{"compound": "SnGe", "space_group": "I-4m2", "method": "LAK", "volume [Å³/atom]": 24.7}
{"compound": "Ta2VC3", "space_group": "Immm", "method": "r2SCAN", "volume [Å³/atom]": 10.5}
{"compound": "Ba3Sn2Te7", "space_group": "I4/mmm", "system": "at 2 GPa", "method": "r2SCAN", "volume [Å³/atom]": 36.1}
{"compound": "FePdAs2Se2", "space_group": "P2_1", "system": "at 7.5 GPa", "method": "RPBE", "calculated smallest direct gap [eV]": 0.597}
{"compound": "In5As3Sb2", "space_group": "I-4m2", "system": "-1.6% biaxial strain in the (001) plane", "method": "PBEsol", "lattice strain perpendicular to the (001) planes [%]": 1.785}
{"compound": "wurtzite InP", "method": "GFN1-xTB (tight binding)", "stiffness matrix element C44 [GPa]": 20.27}
{"compound": "Ga2S2Se", "space_group": "P-3m1", "method": "PBE+D3(BJ)", "ΔE_f [eV per atom]": -0.44}
{"compound": "HfGeSi2O8", "space_group": "Pm", "system": "+3% biaxial strain in the (010) plane", "method": "PBEsol", "orientationally averaged effective hole mass (harmonic average) [m₀]": 1.774, "E(ε) − E(0) [meV/atom]": 21.24, "direction-averaged in-plane stress σ_ip (positive for tension) [GPa]": 11.59}
{"compound": "Ba3Sc2O6", "space_group": "I4/mmm", "system": "on the lattice of Ba3In2O6", "method": "LDA", "conduction-band effective mass [m₀]": 1.05}
{"compound": "PbSnO2", "space_group": "P4mm", "method": "HSE06@PBE", "calculated smallest direct gap [eV]": 2.495}
{"compound": "ScBP2", "space_group": "Amm2", "system": "at 8 GPa", "method": "TPSS", "density of states N(E) averaged over approximately E_F ± 0.4 eV [states/eV per atom]": 0.217}
{"compound": "IrCo2Ni", "space_group": "P4/mmm", "method": "r2SCAN", "magnetic moment per atom [Bohr magnetons per atom]": 1.38}